Fe4Rh3Ir (Pmmm); r2SCAN with spin–orbit coupling; orbital moments (spins along c, Ir) 0.134 μB; orbital moments (spins along b, Ir) 0.136 μB
hexagonal Al3 Au1 Co2 Zr3 (P-62m, hexagonal), Au-197 Mossbauer data; r2SCAN meta-GGA; quadrupole splitting (Au) 2.96 mm/s; field gradient Vzz (Au) 27.9 ×10²¹ V/m²; field gradient's asymmetry (Au) 0.00
tetragonal Al4 Fe2 Ni1 (I4/mmm, tetragonal); r2SCAN meta-GGA; Curie Weiss temperature -68 K; fastest magnon speed 170 km/s
diamond (C), complex of a substitutional phosphorus atom and a substitutional phosphorus atom; HSE06 hybrid DFT; net spin moment (charge +1) 1 μB
tetragonal Ca1 Hf2 Pt2 (I4/mmm, tetragonal); r2SCAN meta-GGA; field gradient Vzz (Hf) 20.5 ×10²¹ V/m²
triclinic Br5 K1 Ru1 (P-1, triclinic); r2SCAN+rVV10; field gradient's asymmetry (K) 0.27
tetragonal Fe4 Mo1 Pt5 (P4/mmm, tetragonal); r2SCAN with spin–orbit coupling; magnetic anisotropy constant 7.72 MJ/m³; magnetic anisotropy energy 1.7 meV per magnetic atom
hexagonal Dy3 Ga1 Ni1 Se7 (P6_3, hexagonal); r2SCAN meta-GGA; Neel temperature without 4f moments 15 K; mean field temperature without 4f moments 105 K; Curie Weiss temperature without 4f moments -104 K
monoclinic Lu2 O6 W1 (P2/c, monoclinic), tungsten-on-lutetium antisite, Wyckoff site 4g, x = 0.3, y = 0.32, z = 0.92; r2SCAN with HSE06 band edges (remark: further charges may be stable); emission width at 300 K (hole capture at charge +2) 0.66 eV
tetragonal Ir1 Ru3 Sc4 (I4/mmm, tetragonal), Ir-193 Mossbauer data; r2SCAN meta-GGA; quadrupole splitting (Ir) 0.30 mm/s; field gradient Vzz (Ir) 1.95 ×10²¹ V/m²; field gradient's asymmetry (Ir) 0.00
CaAuP (P63/mmc), electrons; HSE06 with spin–orbit coupling; Seebeck coefficient at 900 K (doping 1e+18 per cm³) -44 μV/K; Seebeck coefficient at 900 K (doping 1e+19 per cm³) -56 μV/K; Seebeck coefficient at 900 K (doping 1e+20 per cm³) -141 μV/K; Seebeck coefficient at 900 K (doping 1e+21 per cm³) -138 μV/K
tetragonal Au2 Ba1 Br8 (I422, tetragonal), Au-197 Mossbauer data; r2SCAN+rVV10; quadrupole splitting (Au) -0.12 mm/s; field gradient Vzz (Au) -0.98 ×10²¹ V/m²; field gradient's asymmetry (Au) 0.82
monoclinic Fe1 Rb1 S2 (C2/c, monoclinic); r2SCAN with spin–orbit coupling; magnetic anisotropy constant 0.025 MJ/m³; magnetic anisotropy energy 0.016 meV per magnetic atom
triclinic La2W2O9, lanthanum-on-tungsten antisite, Wyckoff 2i, x = 0.34, y = 0.35, z = 0.8, growth conditions giving the defect its lowest formation energy; r2SCAN with HSE06 band edges; formation energy with Fermi level in mid gap 4.13 eV
tetragonal Pd4 Pt4 Rh1 (I4/mmm, tetragonal); r2SCAN with spin–orbit coupling; orbital moments (spins along c, Rh) 0.081 μB; orbital moments (spins along c, Pd) 0.012 μB; orbital moments (spins along c, Pt) 0.150 μB; orbital moments (spins along a, Rh) -0.001 μB; orbital moments (spins along a, Pd) 0.017 μB; orbital moments (spins along a, Pt) 0.153 μB
orthorhombic Al1 La3 Sn2 (Pnma, orthorhombic); r2SCAN meta-GGA; Curie Weiss temperature 123 K
orthorhombic B4 Ca2 Ir2 Ru3 (Fmmm, orthorhombic); r2SCAN meta-GGA; quadrupole coupling size (Ir) 456 MHz; highest NQR line (Ir) 232 MHz
rhombohedral Ag1 Au8 Zn6 (R-3, rhombohedral); r2SCAN meta-GGA; field gradient Vzz (Ag) 0.73 ×10²¹ V/m²
monoclinic Lu1 Nb1 O4 (P2/c, monoclinic), native niobium interstitial; r2SCAN with HSE06 band edges; emission width at 300 K (hole capture at charge +3) 0.56 eV
tetragonal Hg1 I1 Rb1 (P4/nmm, tetragonal); r2SCAN+rVV10; field gradient Vzz (Hg) 1.47 ×10²¹ V/m²; field gradient's asymmetry (Hg) 0.00
Rh2CrIn (I4/mmm); r2SCAN with spin–orbit coupling; orbital moments (spins along [0 1 0.04], Rh) 0.018 μB; orbital moments (spins along [0 1 0.04], Cr) 0.023 μB; orbital moments (spins along a, Cr) 0.018 μB
orthorhombic Fe2 Pd6 Sb1 (Fmmm, orthorhombic); r2SCAN with spin–orbit coupling; orbital moments (spins along b, Fe) 0.061 μB; orbital moments (spins along a, Fe) 0.048 μB
Cu3TaTe4(110) (P-43m)/KBr(110) (Fm-3m); r2SCAN+rVV10; work of separation 0.42 J/m²
La2Ir2Ge (C2/c); r2SCAN meta-GGA; field gradient Vzz (Ir) 38.6 ×10²¹ V/m²; field gradient's asymmetry (Ir) 0.73
orthorhombic Ag1 Au1 La1 Y1 (Amm2, orthorhombic), Au-197 Mossbauer data; r2SCAN meta-GGA; quadrupole splitting (Au) -2.01 mm/s; field gradient Vzz (Au) -18.5 ×10²¹ V/m²; field gradient's asymmetry (Au) 0.39
Pu2(CN2)N2 (P-3m1); r2SCAN meta-GGA; volume 14.6 Å³ per atom
hexagonal F6 K2 Mn1 (P6_3mc, hexagonal); r2SCAN+U; rms displacement along one axis at 298 K (K) 0.139 Å; rms displacement along one axis at 298 K (Mn) 0.107 Å; rms displacement along one axis at 298 K (F) 0.148 Å
monoclinic Bi1 Ir1 La3 O1 (P2_1/m, monoclinic); r2SCAN+rVV10; field gradient Vzz (Ir) -11.7 ×10²¹ V/m²; field gradient's asymmetry (Ir) 0.74; quadrupole coupling size (Ir) 231 MHz; highest NQR line (Ir) 125 MHz
trigonal Ba1 Nb1 O6 Sb1 (P-31c, trigonal), niobium-on-antimony antisite, in the growth limit that most favours this defect; r2SCAN with HSE06 band edges (remark: Its formation energy is below zero at every Fermi level, so either the crystal takes up this defect in bulk, or a competing phase that would limit it isn't listed); formation energy with Fermi level in mid gap -0.40 eV
orthorhombic Bi1 O12 W4 (Fmmm, orthorhombic); r2SCAN+U; nearest neighbours (W–O) 1.91 Å; nearest neighbours (Bi–O) 2.47 Å
hexagonal Au1 Ca1 In1 (P-6m2, hexagonal); r2SCAN meta-GGA; quadrupole coupling size (Au) 470 MHz; highest NQR line (Au) 235 MHz
WPd4Pt (P2/m); r2SCAN meta-GGA; field gradient Vzz (Pt) 5.80 ×10²¹ V/m²; field gradient's asymmetry (Pt) 0.55